Simulation summary

Within AM05, cubic Ag$_{4}$Li$_{3}$Zn (space group Im$\bar{3}$m, cubic) (remark: doubtful) is found to have an energy of mixing from AgZn and AgLi in the Pm-3m structure of -25.20 meV/atom. Within PBE+D3(BJ), cubic Ag$_{4}$LiZn$_{3}$ (space group Im$\bar{3}$m, cubic) (remark: doubtful: it includes the strain energy of another functional's geometry) is found to have an energy of mixing from AgZn and AgLi in the Pm-3m structure of -30.97 meV/atom.